{"compound": "Cu3 In1 Se2", "space_group": "No. 12", "method": "r2SCAN meta-GGA", "remark": "doubtful: the gap is so narrow that the bands may be inverted", "hole effective mass (harmonic mean over directions) [m_0]": 0.447}